DFT results

DD-RSH-CAM run on H8NC3Cl (P2_1/c), -1.2% axial strain in the [010] direction finished: calculated smallest valence-to-conduction band gap at the same k-point = 9.509 eV
PBEsol run on Ti3Fe4 (I4/mmm), with the lattice vectors of Mn3Fe4 finished: avg. NN distance rNN = 2.379 Å, average distance from the Ti site to its 8 nearest neighbors = 2.439 Å
PBEsol run on LaGa2 (P6/mmm) finished: theoretical density = 6.672 g/cm^3, avg. NN distance rNN = 2.745 Å, unit-cell parameter a = 4.274 Å, c-axis lattice parameter = 4.380 Å, average distance from the La site to its 12 nearest neighbors = 3.299 Å; vs lab value: a = 4.329 Å (hexagonal)
HSE06 run on MnVCl4I2 (C2/m) finished: largest local spin magnetic moment μ_spin = 4.315 Bohr magnetons
PET-OMat-S (machine-learned potential) run on Ta3Mn2Ag (P4/mmm) finished: average volume per atom = 15.6 A^3/atom
MS0 run on Mg2MnIBr5 (Cm), antiferromagnetic order between adjacent (110) planes finished: magnetic moment = 0.00 μ_B/atom
HSE06 run on Rb2NiCl5 (I4mm) finished: calculated bandgap energy = 1.75 eV
MACE-MPA-0 (machine-learned potential) run on EuFCl (P4/nmm), -1% axial strain in the [001] direction finished: E_strain = 0.374 meV per atom, uniaxial stress σ (positive in tension) = -0.636 GPa